First-principles data

| Formula | Method | Remark | Electronic dielectric constant | Static dielectric constant |
|---|---|---|---|---|
| amorphous 50Ta2O5–26Bi2O3–24Nb2O5 (mol%) | r2SCAN+rVV10 | a learned potential made the glass | 4.51 | 24.3 |
| amorphous Si30Sn27Ga23In20 oxide | r2SCAN+rVV10 | a learned potential made the glass | 3.48 | 11.3 |
| amorphous 34.2In2O3–65.8ZnO (mol%) | r2SCAN+rVV10 | a learned potential made the glass | 4.49 | 14.0 |
| a-N52Si48 (ρ = 2.686 g/cm³) | r2SCAN+rVV10 | a learned potential made the glass | 5.10 | 9.37 |
| amorphous 60.3HfO2–25.4TiO2–5.8Al2O3–8.5SiO2 (mol%) | r2SCAN+rVV10 | a learned potential made the glass | 4.28 | 18.6 |
| a-H50Si30N20 (ρ = 1.970 g/cm³) | r2SCAN+rVV10 | a learned potential made the glass | 3.84 | 5.90 |
| amorphous Sn65Si25In10 oxide | r2SCAN+rVV10 | a learned potential made the glass | 3.76 | 11.4 |
| amorphous 56.5HfO2–34.8BaO–8.7Al2O3 (mol%) | r2SCAN+rVV10 | a learned potential made the glass | 3.60 | 14.5 |